Within HSE06+D3(BJ), a neutral Mg-on-Cd antisite in MgCd2SnO4 (Amm2) (32-atom cell) (remark: doubtful: a label or description may not fit the structure that was computed) is found to have a calculated largest spacing between adjacent energy levels near the Fermi level of 1.382 eV.
the (11-20) ScIn3GaN5 surface (R3m, No. 160) (film 6.9 angstroms in thickness) was studied in HSE06, where its calculated direct gap Eg,dir equals 1.840 eV.